| compound | space group | system | functional | remark | result |
|---|---|---|---|---|---|
| a-Al2O3 (7.2 F/nm²) | - | surface Al atom (bonded to F and 4 O, and to N of the adsorbate; 1.7 Å below the adsorbate-free surface's top heavy atom) beside intact adsorbed NH3, surface coverage 0.90 nm⁻² | r²SCAN+rVV10 | one small patch, and a learned potential made the glass; the surface is metastable, as it has a lower form; a bond of the surface opens | d(Al–F) 1.83 Å; shortest Al–O bond 1.84 Å; longest Al–O bond 2.17 Å; Al–N bond length to the adsorbate 2.00 Å |
| the reaction cyclo[C(CHC)CHCHCHCHCH]* → cyclo[C(CC)CHCHCHCHCH]* + H* on Mo(111) | - | - | harmonic transition-state theory on r²SCAN+rVV10//rev-vdW-DF2 | the same calculation in rev-vdW-DF2 missed its lab check on barriers | decadic logarithm of the forward rate coefficient in s⁻¹ at 200 °C 5.4; decadic logarithm of the forward rate coefficient in s⁻¹ at 300 °C 6.9; decadic logarithm of the forward rate coefficient in s⁻¹ at 400 °C 7.9; 300 °C reverse rate constant per site at unit coverages, log10(k/s⁻¹) 3.4 |
| a free-standing (011) film of 8 cation layers cut from monoclinic (P21/c) HfO2 | - | with 1 HCl taken up on each face per 37 Å² cell | r²SCAN+rVV10 | not checked against measurements | effective coordination number in cation layer 1 from the surface, averaged over both faces 5.9; effective coordination number in cation layer 2 from the surface, averaged over both faces 6.7; effective coordination number in cation layer 3 from the surface, averaged over both faces 6.8; effective coordination number in cation layer 4 from the surface, averaged over both faces 6.7 |
| Ir3Si | I4/mcm, tetragonal | - | optB88-vdW//rev-vdW-DF2 | not checked against measurements | Gibbs formation energy at 200 °C, harmonic phonons -0.316 eV atom⁻¹; Gibbs formation energy at 300 °C, harmonic phonons -0.317 eV atom⁻¹; Gibbs formation energy at 400 °C, harmonic phonons -0.317 eV atom⁻¹ |